DFT results

formula & space group & case & theory & remark & E_form [eV] \\
\hline
TeSe5 & P1, No. 1 & neutral Se self-interstitial (Se(i)), 30-atom cell, Te-rich & PBE & - & 0.76 \\
AlGaN2 & Cm & neutral H interstitial, under -1% of biaxial strain in the (11-20) plane, 32-atom cell, from the pure elements & r²SCAN+D4 & doubtful: it includes the strain energy of another functional's geometry & 3.54 \\